Simulation summary

Compound	Space group	Method	Lowest optical phonon at the zone centre (negative if imaginary) [cm⁻¹]	Mean electronic relative permittivity	Long-wavelength refractive index (mean over directions)	Birefringence (extraordinary less ordinary index)
AcHgO6I	P312	r²SCAN+D3(BJ)	-38.98	3.835	1.958	-0.145